First-principles data

Calculations on the reaction Al(Me-amd)(C2H5)* → Al(Me-amd)* + C2H5* on Al/Cu-terminated θ-CuAl2(101) (Me-amd: N,N'-dimethylacetamidinate) with RPBE//rev-vdW-DF2 yield an activation barrier from the adsorbed reactant of 0.41 eV. With TASK, we obtain for near-interface oxygen vacancy in a-ZrO2/a-Al2O3 (site with 2 Al and 1 Zr neighbors in amorphous Al2O3, 0.0 Å away from interface 1) (remark: one site in one model; not converged with the cell's size; an unsure charge correction; the same calculation in HSE06 missed its lab check) a transition level above valence band of amorphous ZrO2 (+1/0) of 3.60 eV. Calculations on a complex of a Hf substitutional on Si and an O substitutional on N (Hf_Si–O_N) in beta-Si3N4 (P63/m) (charge 0, spin 1/2, on the N site with 3 Si at a mean 1.73 Å, about Cs symmetry, nucleus: Si with 1 O at 1.70 Å and 3 N at 1.70 to 1.71 Å, 3.29 Å from the atom with the most spin) with PBEsol on HSE06 geometries (remark: this charge is never the stable one) yield a net spin on the atom (in its Voronoi cell) of 0.005 electrons. Calculations on the Ti_Co + N_i defect complex in Co (Fm-3m) (108-site supercell, pair separation 3.08 Å, 3 common host neighbors, N coordinated by 6 Co) with r2SCAN (remark: not checked against measurements; r2SCAN overstates cobalt's moment) yield a binding energy (positive if they attract) of 0.100 eV. Calculations on a Cl atom (bonded to Cl, and to Hf of the surface) of intact adsorbed Cl2 on clean (001)-oriented monoclinic HfO2 surface (surface coverage 0.95 nm⁻²) with PBEsol ΔSCF on r2SCAN+rVV10 geometries (remark: not checked against measurements; the surface is metastable, as it has a lower form; partly dissociated, with a bond stretched by over 18%; at best metastable, as a reacted form is lower; a bond of the surface opens) yield a core-level Cl 2p3/2 binding-energy shift (relative to Cl bonded to Cl in gaseous Cl2) of -3.55 eV. With r2SCAN+rVV10 with HSE06 band edges, we obtain for interstitial Ru in GaAlSb2 (P-4m2) (an ordered alloy, with the pure elements as reservoirs) (remark: a lower state may be missing; not checked against measurements) a formation energy with Fermi level in mid gap of 2.11 eV and a most stable charge with Fermi level in mid gap of 0.00 e. With HSE06, we obtain for a Ge dangling bond (backed by two Si and one Ge) with added OH near the interface of SiO2 on relaxed Si0.5Ge0.5(001) (0.5 Å deep in Si0.5Ge0.5, measured from interface 2) (remark: one site in one model; shallow levels aren't counted; a lower structure may be missing) a stable charge across the gap of Si0.5Ge0.5 of 0.00 e. Calculations on interstitial zirconium atom at a 90° Shockley partial dislocation in Si (Fd-3m) (Burgers vector 1/6⟨112⟩, line along ⟨110⟩, glide plane (111), core structure: glide set, with the single-period reconstruction, one defect per 15.4 Å of line) with HSE06 on r2SCAN geometries (remark: the same calculation in r2SCAN missed its lab check; the clean core has a lower form, which was corrected for) yield a binding energy to the dislocation (positive if they attract, charge +1) of 1.25 eV and a binding energy to the dislocation (positive if they attract, charge 0) of 1.62 eV. Calculations on a single Au adatom on Cu(100) under 3% of biaxial compression with transition-state theory on r2SCAN+rVV10 (remark: not checked against measurements; the prefactor is assumed, and may be tenfold off) yield a rate per path of exchange with a surface atom (25 °C) of 5.1e-07 s⁻¹, a rate per path of exchange with a surface atom (100 °C) of 0.0028 s⁻¹, a rate per path of exchange with a surface atom (250 °C) of 50 s⁻¹ and a rate per path of exchange with a surface atom (400 °C) of 11000 s⁻¹. Calculations on B interstitial near the amorphous SiO2/amorphous InGaZnO4 interface (0.6 Å into the amorphous SiO2 from interface 2, bonded to 3 O at charge +3, bonded to 3 O at charge +1, Fermi level at the VBM of amorphous InGaZnO4, against α-rhombohedral B) with r2SCAN (remark: one site in one model; not converged with the cell's size; not checked against measurements) yield a formation energy (charge +2) of -2.97 eV and a formation energy (charge +1) of -2.02 eV. With LAK on r2SCAN geometries, we obtain for an O atom (bonded to 3 Ga; 3.87 Å from the defect) at interstitial H (charge -1; as a hydroxyl; nearest metals Ga at 2.4 Å, Ga at 2.7 Å, In at 2.8 Å, In at 3.0 Å and Ga at 3.1 Å) in amorphous multicomponent oxide with In, Ga and Zn cations in a mole ratio of 1:4:1 (remark: such values missed their lab check; a learned potential made the glass; metals trap two of the electrons, and in HSE06 such forms are almost never as stable as charge +1) a quadrupole coupling C_Q of ¹⁷O of 4.59 MHz. Calculations on interstitial Si near the interface of HfO2/SiO2 on Si(001) (2.6 Å into the amorphous SiO2 from interface 1, the upper (001) face of Si against SiO2, bonded to 2 O at charge +2, bonded to 1 O + 2 Si at charge -2) with HSE06 (remark: one site in one model; one charge is only metastable; includes a wider rearrangement of the stack; the defect moves or rebonds away from this site; its depth differs with its charge; this method missed its lab check; includes rebonding) yield a mass-weighted displacement ΔQ between the charge states (+2/0) of 22.0 amu^½ Å. Calculations on the atomic O adsorbate on the CoSi2 (110) facet terminated by both Co and Si (least strongly bound atom of the O adlayer (9.9 nm⁻², 8 per cell), lowest-energy site, other adatoms remaining on the surface) with rev-vdW-DF2 yield a largest displacement of a host atom (in the cell, from all its O atoms together) of 0.81 Å and a strain energy of the host lattice (in the cell, from all its O atoms together) of 4.61 eV. With PBEsol on r2SCAN+rVV10 geometries, we obtain for a shorted capacitor of polar (Pca21) Hf0.5Zr0.5O2 (111) between Ir(111) electrodes (6 cation planes thick, ordered alloy, fcc Ir strained to fit the film, abrupt single-domain model, polarization counted from cubic fluorite, with 1/2 F added for each outermost cation at its top interface, polarized away from the top interface) (remark: the same calculation in HSE06 missed its lab check) an electron barrier (interface that the polarization points away from) of 2.04 eV, an electron barrier (interface that the polarization points toward) of 2.01 eV, a hole barrier (interface that the polarization points away from) of 1.97 eV and a hole barrier (interface that the polarization points toward) of 2.00 eV. Calculations on a complex of a Be substitutional on Al and a Ge substitutional on Al (Be_Al–Ge_Al) in wurtzite AlN (lowest-energy structure taken separately for each charge) with HSE06 (remark: not checked against measurements) yield a change in formation energy at a hydrostatic volume change of -1.5% (charge +1, Fermi level at the valence band top) of -30 meV, a change in formation energy at a hydrostatic volume change of +1.5% (charge +1, Fermi level at the valence band top) of 25 meV, a change in formation energy at -2% biaxial strain in the (001) plane (charge +1, Fermi level at the valence band top) of -320 meV, a change in formation energy at +2% biaxial strain in the (001) plane (charge +1, Fermi level at the valence band top) of 316 meV, a change in formation energy at -1% strain under uniaxial stress along [100] in the most favourable orientation (charge +1, Fermi level at the valence band top) of -64 meV and a change in formation energy at +1% strain under uniaxial stress along [100] in the most favourable orientation (charge +1, Fermi level at the valence band top) of 56 meV. Calculations on C on O's site next to interstitial K in α-quartz SiO2 (P3221) (net spin 2 μB at charge +1 and 1 μB at charge 0, in a metastable form at charge +1) with r2SCAN (remark: from an extrapolated curve; such values missed their lab check) yield a relaxation energy (charge +1, from the geometry of charge 0) of 1.69 eV. With r2SCAN, we obtain for a Ga atom (bonded to 6 O; 3.60 Å from the defect) at an O vacancy (charge 0; the missing O was bonded to 2 In and 1 Ga; nearest metals Ga at 1.5 Å, In at 1.9 Å, In at 2.4 Å, In at 3.2 Å and Ga at 3.3 Å) in amorphous indium gallium oxide with an atomic In:Ga ratio of 2:1 (remark: such values missed their lab check; a learned potential made the glass) a quadrupole coupling C_Q of ⁷¹Ga of 19.6 MHz and a field-gradient asymmetry η of 0.85. Calculations on a 4-atom Fe nanocluster on the clean (10-10) face of wurtzite-type ZnO (before reaction with the surface) with r2SCAN+rVV10 (remark: this method missed its lab check; the flat form isn't level) yield an energy of the heaped or upright form less the flat-lying form of 0.29 eV. Calculations on a Rh substitutional on Mg (Rh_Mg) in ordered Mg0.25Zn0.75Se (P-43m) (alloy with an ordered atomic arrangement) with r2SCAN yield a distance from the Rh atom to its nearest neighbour, Se (charge -1) of 2.50 Å and a displacement of the Rh atom from the lattice site (charge -1) of 0.27 Å. With transition-state theory with Eckart tunneling on r2SCAN-D4//ωB97X-D3(BJ), we obtain for the gas-phase proton-transfer reaction Ti(CH3O)2Br2 + CH3OH → Ti(CH3O)3Br + HBr (remark: the same calculation in ωB97M-V missed its lab check on rates) a log10 of the rate constant in cm³ molecule⁻¹ s⁻¹ (100 °C, high-pressure limit) of -14.1, a log10 of the rate constant in cm³ molecule⁻¹ s⁻¹ (200 °C, high-pressure limit) of -14.2, a log10 of the rate constant in cm³ molecule⁻¹ s⁻¹ (300 °C, high-pressure limit) of -14.3 and a log10 of the rate constant in cm³ molecule⁻¹ s⁻¹ (400 °C, high-pressure limit) of -14.4. With HSE06-D3(BJ) on r2SCAN+rVV10 geometries, we obtain for one HF molecule on free-standing monolayer h-BN with a 13-atom hole (the three rings about one B) whose 9 rim atoms each carry one H (at the transition state for passing through) a calculated gap between the filled and empty levels at Γ (in a periodic sheet of 92 atoms) of 5.56 eV. With r2SCAN, we obtain for a complex of a B substitutional on C and a Ga substitutional on Si (B_C–Ga_Si) in 4H-SiC (P63mc) (lowest-energy structure taken separately for each charge) (remark: not checked against measurements) a lowest principal value of the elastic dipole (positive if it expands the crystal) (charge -1, Fermi level at the valence band top) of 5.8 eV, a middle principal value of the elastic dipole (positive if it expands the crystal) (charge -1, Fermi level at the valence band top) of 13.7 eV and a highest principal value of the elastic dipole (positive if it expands the crystal) (charge -1, Fermi level at the valence band top) of 18.3 eV. Calculations on an O atom (bonded to 2 In and 2 Zn; 3.57 Å from the defect) at an O vacancy holding one H (charge -1; as H on metal; the missing O was bonded to 3 In; nearest metals In at 1.8 Å, In at 2.1 Å, In at 2.7 Å, In at 3.5 Å and In at 3.6 Å) in amorphous indium zinc oxide with an atomic In:Zn ratio of 2:1 with r2SCAN (remark: not checked against measurements; a learned potential made the glass; it may ionize in a larger cell; metals trap two of the electrons, and in HSE06 such forms are almost never as stable as charge +1; without the cell's charged background, about 0.2 eV higher per unit of positive charge; with the core hole its sign may differ) yield an initial-state O 1s binding-energy shift (relative to its element's mean in the defect-free film) of 0.10 eV and an initial-state O 1s binding-energy shift (relative to the same atom without the defect) of -0.26 eV. Calculations on an O atom (bonded to 3 Ga; 3.64 Å from the defect) at interstitial H (charge -1; as a hydroxyl; nearest metals Ga at 2.3 Å, Ga at 2.5 Å, Ga at 2.7 Å, Ga at 2.8 Å and Ga at 3.0 Å) in Ga2O3 in the amorphous state with r2SCAN (remark: such values missed their lab check; a learned potential made the glass; metals trap two of the electrons; includes a lasting rearrangement of the glass) yield a quadrupole coupling C_Q of ¹⁷O of 6.14 MHz and a field-gradient asymmetry η of 0.25.